compound  space group  system  theory  remark  result
GaAs  F-43m  Sb substituting for As at an intrinsic stacking fault (ISF) on (111), net charge 0, measured from its energy on the bulk site  HSE06 on r2SCAN geometries (VASP)  not checked against measurements  site energy at 0.4 Å from the fault center toward the anion face (hexagonal stacking) -0.023 eV; segregation energy in a hexagonally stacked layer 2.9 Å from the fault centre towards the cation face -0.016 eV
SiC  P63mc  Ge on Si's site at the double Shockley stacking fault (6,2) on (0001), 4H polytype, Zhdanov numbers counted towards the Si face, charge 0, relative to its hexagonal site in the bulk  HSE06 on r2SCAN geometries (VASP)  not checked against measurements  site energy at 0.9 Å from the fault center toward the anion face (cubic stacking) 0.018 eV; relative energy of the site with local cubic stacking 1.6 Å from the fault midplane on the cation-face side 0.018 eV
Si  Fd-3m  substitutional Sb solute on the Si site at a coherent (111) twin boundary, q = 0, with its own carrier (heavy-doping limit), referenced to the same site in the bulk  PBEsol on rescaled r2SCAN geometries (VASP)  not checked against measurements  E_seg (hexagonal stacking, 1.2 Å from the fault midplane) -0.045 eV; E_seg (cubic stacking, 2.0 Å from the fault midplane) -0.022 eV
InP  F-43m  Si on In's site at the coherent twin boundary on (111), a rotation twin, charge +1, relative to its site in the bulk on the polar fault's lower-energy side  r2SCAN (VASP)  not checked against measurements; uncertain by about 0.005 eV from the potential step across the fault  site energy at 1.3 Å from the fault center toward the anion face (hexagonal stacking) 0.037 eV; relative energy of the site with local cubic stacking 2.1 Å from the fault midplane on the cation-face side -0.010 eV; site energy at 4.7 Å from the fault center toward the anion face (cubic stacking) 0.018 eV; relative energy of the site with local cubic stacking 5.6 Å from the fault midplane on the cation-face side -0.001 eV
Al  Fm-3m  Al vacancy at the intrinsic stacking fault on (111), relative to its site in the bulk  RPBE on rescaled r2SCAN geometries (VASP)  not checked against measurements  E_seg (hexagonal stacking, 1.2 Å from the fault midplane) -0.015 eV; E_seg (cubic stacking, 3.5 Å from the fault midplane) -0.020 eV
Al3Sc  Pm-3m  Sc vacancy at the coherent twin boundary on (111), a mirror twin, relative to its site in the bulk  r2SCAN (VASP)  not checked against measurements; the reference site may not be converged  E_seg (0.0 Å from the fault midplane, coordinated by 12 Al) -0.098 eV; E_seg (2.3 Å from the fault midplane, coordinated by 12 Al) -0.123 eV; E_seg (4.7 Å from the fault midplane, coordinated by 12 Al) 0.031 eV
Ge  Fd-3m  H interstitial at an extrinsic (111) SF, charge state +1, relative to its most stable bulk site  PBEsol on rescaled r2SCAN geometries (VASP)  not checked against measurements  E_seg (1.7 Å from the fault midplane, coordinated by 2 Ge) -0.029 eV; E_seg (3.3 Å from the fault midplane, coordinated by 2 Ge) -0.099 eV
GaSb  F-43m  Sb vacancy at the antiphase boundary on (110), charge +1, relative to its site in the bulk  PBEsol on rescaled r2SCAN geometries (VASP)  not checked against measurements  site energy at 1.2 Å from the fault center with 3 Ga and 1 Sb neighbors -0.545 eV; E_seg (3.2 Å from the fault midplane, coordinated by 4 Ga) -0.036 eV